Simulation summary

Formula & Space group & System & Method & Result \\
\hline
trigonal WTaSi$_2$C$_4$ & P3m1 & point defect P$_{C}$ (next to 3 Si and 1 Ta), 1/16 substitution & PET-OMat-S (machine-learned potential) & substitution energy -0.29 eV \\
(10-10)-oriented 2H-SiC surface & - & hydrogen-terminated film, 21.4 Å thick & r²SCAN & ionization potential 5.09 eV \\